crystal, space group, method, shear elastic modulus [GPa], elastic modulus (E) [GPa], expt.
Mo₅InB₅, Cmmm, r²SCAN, 142, 356, -
V₂MoO₇, P2₁3, r²SCAN+U, 31, 79, -
CuAl3O6, Cm, r²SCAN, 99, 253, -
Cs2ZnGeS4, C2, r²SCAN, 8, 20, -
Sr₃(AsO₄)₂ (tristrontium diarsenate), R3̄m, r²SCAN, 44, 115, -
BaNi7Sn12, Im-3, r²SCAN, 19, 52, -
Ba₃CrN₃, P6₃/m, r²SCAN, 21, 52, -
MnGaN₂, P4̄m2, r²SCAN, 65, 173, -
Sr₂PrSbO₆, P2₁/c, r²SCAN, 65, 167, -
Ni8Pd, I4/mmm, r²SCAN, 99, 257, -
Zr2S, P4/nmm, r²SCAN+rVV10, 57, 146, -
Sr₂Ta₂O₇ (strontium pyrotantalate), Fd3̄m, r²SCAN, 105, 260, -
Cs₂AgTaTeS₃, Cc, r²SCAN+rVV10, 5, 14, -
Mo₂BC (molybdenum boron carbide), Cmcm, GGA-PBEsol, 201, 504, Young's modulus = 460 GPa (orthorhombic)
half-Heusler FeZrTe, -, r²SCAN+rVV10, 84, 213, -
TiTcO4, P-421m, r²SCAN, 104, 272, -